DFT results

Crystal	Symmetry	Functional	Result
Rb₂Al₂Sb₂O₇	P3̄m1	DFT (r2SCAN)	pressure coefficient of the band gap dE_g/dP -40.2 meV/GPa; calculated hydrostatic deformation potential of the gap (dE_g/dlnV) 1.76 eV; calculated aV (lowest direct gap) 0.94 eV; bulk modulus (K) 43.8 GPa
beta-Ag₂MoO₄	-	DFT (r2SCAN)	pressure coefficient of the band gap dE_g/dP 3.2 meV/GPa; calculated hydrostatic deformation potential of the gap (dE_g/dlnV) -0.27 eV; calculated aV (lowest direct gap) -0.27 eV; bulk modulus (K) 84.5 GPa
ZnAs	Pbca	DFT (r2SCAN)	pressure coefficient of the band gap dE_g/dP 8.8 meV/GPa; calculated hydrostatic deformation potential of the gap (dE_g/dlnV) -0.64 eV; calculated aV (lowest direct gap) -3.22 eV; bulk modulus (K) 72.7 GPa
Ag2PdAlF6	P-1	DFT (r2SCAN)	pressure coefficient of the band gap dE_g/dP 7.6 meV/GPa; calculated hydrostatic deformation potential of the gap (dE_g/dlnV) -0.52 eV; calculated aV (lowest direct gap) -0.84 eV; d ln μ/d ln V of the magnetic moment μ 0.05; bulk modulus (K) 68.3 GPa
InRuF₆	R3̄	DFT (r2SCAN)	pressure coefficient of the band gap dE_g/dP -24.5 meV/GPa; calculated hydrostatic deformation potential of the gap (dE_g/dlnV) 0.77 eV; calculated aV (lowest direct gap) 0.51 eV; d ln μ/d ln V of the magnetic moment μ 0.11; bulk modulus (K) 31.4 GPa
cation-ordered rock-salt Li₃NbO₄	-	DFT (r2SCAN)	pressure coefficient of the band gap dE_g/dP -6.0 meV/GPa; calculated hydrostatic deformation potential of the gap (dE_g/dlnV) 0.63 eV; calculated aV (lowest direct gap) 0.73 eV; bulk modulus (K) 104 GPa
ScAlSe₃	Ama2	r²SCAN+rVV10	pressure coefficient of the band gap dE_g/dP -38.2 meV/GPa; calculated hydrostatic deformation potential of the gap (dE_g/dlnV) 0.76 eV; calculated aV (lowest direct gap) 0.76 eV; bulk modulus (K) 20.0 GPa
BaRuO4	P21/c	DFT (r2SCAN)	pressure coefficient of the band gap dE_g/dP -21.8 meV/GPa; calculated hydrostatic deformation potential of the gap (dE_g/dlnV) 1.06 eV; calculated aV (lowest direct gap) 0.95 eV; d ln μ/d ln V of the magnetic moment μ 0.06; bulk modulus (K) 48.5 GPa